Simulation summary

low-density a-InGaZnO4 model with ρ = 4.75 g·cm⁻³, Zn atom (bonded to 4 O at 1.93 to 2.08 Å), non-defective cell, melt-quench realization 1
functional: r2SCAN with semicore states
remark: such values missed their lab check; a learned potential made the glass
quadrupole coupling C_Q of ⁶⁷Zn: 23.2 MHz